DFT results

DFT (r2SCAN) gives Pd substituting for Ni in Fe5Pt3Ni2 (P4/mmm) (12.5% Pd) a density of states within about 0.4 eV of the Fermi level of 0.666 states/eV per atom, a spin polarisation near the Fermi level of -55.87 %, a net spin moment of the cell of 71.57 μB and a largest spin moment on one atom of 3.247 μB. DFT (PBEsol) predicts that Fe on the vanadium site (Fe_V) in Mg2VO4 (#227) (sublattice concentration 1/4) has a density of states within about 0.4 eV of the Fermi level of 0.346 states/eV per atom, a spin polarisation near the Fermi level of 53.94 %, a net spin moment of the cell of 6.997 μB and a largest spin moment on one atom of 3.718 μB. DFT-LDA gives NbSnS3Se (#6) a density of states within about 0.4 eV of the Fermi level of 0.339 states/eV per atom. DFT (r2SCAN) predicts that a neutral Sc vacancy (V_Sc) (11-fold site) in Sc6CuTe2 (#189) (supercell of 27 atoms) has a density of states within about 0.4 eV of the Fermi level of 1.056 states/eV per atom. DFT (PBEsol) predicts that Ca2Au4Zn3Sn (P-4m2) has a density of states within about 0.4 eV of the Fermi level of 0.391 states/eV per atom. r²SCAN+SOC predicts that Sn on the As site (Sn_As) in La2Ir4AsP3 (#115) (sublattice concentration 1/4) has a density of states within about 0.4 eV of the Fermi level of 0.462 states/eV per atom. hybrid DFT (HSE06) gives Zn on the Ga site (Zn_Ga) (next to 6 Ga, 6 Pd and 1 Pt) in PtPd3Ga4 (#146) (sublattice concentration 1/16) (remark: doubtful: the k-mesh, or the interpolation on it, may be too coarse) a density of states within about 0.4 eV of the Fermi level of 0.270 states/eV per atom. MS-B86bl predicts that Rh on the Cu site (Rh_Cu) in CaCu2O3 (#59) (Rh doping level: 25%) has a density of states within about 0.4 eV of the Fermi level of 0.372 states/eV per atom. DFT (PBEsol) gives Fe on the Ga site (Fe_Ga) in manganese gallium nitride (#221) (sublattice concentration 1/7) a density of states within about 0.4 eV of the Fermi level of 0.898 states/eV per atom, a spin polarisation near the Fermi level of -12.33 %, a net spin moment of the cell of 25.54 μB and a largest spin moment on one atom of 3.105 μB. DFT-LDA gives PtCu3 (Pm-3m) a density of states within about 0.4 eV of the Fermi level of 0.503 states/eV per atom. DFT-LDA gives a neutral La vacancy (V_La) (next to 5 As and 1 Bi) in La5As4Bi (#139) (supercell of 30 atoms) a density of states within about 0.4 eV of the Fermi level of 0.242 states/eV per atom. DFT (PBEsol) gives a neutral H interstitial in IrCo4 (I4/mmm) (25-atom cell) a density of states within about 0.4 eV of the Fermi level of 1.275 states/eV per atom, a spin polarisation near the Fermi level of -28.49 %, a net spin moment of the cell of 29.11 μB and a largest spin moment on one atom of 1.702 μB.